{"formula": "Sc4AsP3", "sg": "Cmmm", "xc": "r2SCAN meta-GGA", "ħω_p (intraband, unscreened) [eV]": 2.57, "lowest bulk plasmon energy [eV]": 0.65, "width of the transparent region above the plasmon frequency [eV]": 0.00, "percentage of solar radiation absorbed by an opaque slab [%]": 58, "T_lum (film thickness 10 nm) [%]": 32, "spectral extent of optical hyperbolicity [eV]": 0.00}
{"formula": "Y2CuGaGe2", "sg": "Pmm2", "xc": "r2SCAN meta-GGA", "main component V_zz of the EFG tensor at Cu [×10²¹ V/m²]": 2.20, "Cu-site field-gradient asymmetry parameter": 0.77, "absolute value of eQV_zz/h at the copper nucleus [MHz]": 11.7, "highest Cu NQR frequency [MHz]": 6.42, "main component V_zz of the EFG tensor at Ga [×10²¹ V/m²]": 2.08, "Ga-site field-gradient asymmetry parameter": 0.30}